Computed values

* amorphous SiO2 with 4.1 OH per nm², MoOCl4 adsorbed on a full inhibitor layer of bis(dimethylamino)dimethylsilane (bound by SiMe2(NMe2)2 + H* → SiC4H12N* + C2H7N; 2.1 per nm²), less one molecule per cell,, 1.45 nm² cell: HSE06-D3(BJ)//r2SCAN+rVV10 (remark: not checked against measurements; its electronic state is in doubt; one patch of a glass that a learned potential made; the adsorbed precursor is ionized, so this holds only at about one per cell; the reference layer relaxed to a lower form; the slab has a lower form) non-dissociative adsorption energy (negative if bound) -0.85 eV